Zn<sub>5</sub>S<sub>2</sub>Se<sub>3</sub> (Cm), substitutional arsenic on the selenium site (AsSe) (site 2 of 3), 1 in 9; DFT (LDA) (remark: doubtful: it includes the strain energy of another functional's geometry); energy of substitution 1.9 eV
PbSnS<sub>3</sub> (Pnma), substitutional bismuth on the tin site (BiSn), 1 in 8; vdW-DF-C09 (remark: doubtful: it includes the strain energy of another functional's geometry); energy of substitution 1.1 eV
ScCo<sub>2</sub>ZnGe<sub>2</sub> (P-3m1), substitutional aluminum on the cobalt site (AlCo), 1 in 12; DFT-PBEsol; energy of substitution 1.1 eV
ZrCoSi<sub>2</sub> (Immm), substitutional hafnium on the zirconium site (HfZr) (14-fold site), 1 in 8; DFT-r2SCAN; energy of substitution 0.4 eV